Ti_Al at the NiAl(110)/α-quartz SiO$_2$(0001) coincidence interface with O-terminated SiO$_2$, energetically preferred site, 1.74 nm² of interface per solute atom, 15:8 surface cells matched at 30°, mismatch strain of 2.9% and 0.8% taken up by SiO$_2$
functional: DFT (r2SCAN)
remark: an idealized interface, with no sites tried inside the SiO2; the partner has distorted
distance between the titanium solute and its closest oxygen neighbor: 2.01 Å
distance between the titanium solute and its closest nickel neighbor: 2.53 Å
Bader partial charge of the Ti impurity atom: 1.62 e
Hirshfeld magnetic moment of the titanium solute: 0.00 μB
atomic volume of the Ti solute (Voronoi): 13.9 Å3